Calculated properties

Ca2La2NiO7 (C2) | HSE06 | calculated electronic band gap: 3.00 eV
RhCu12Ga3 (P4/mmm) | r2SCAN | ΔEf: -0.12 eV/atom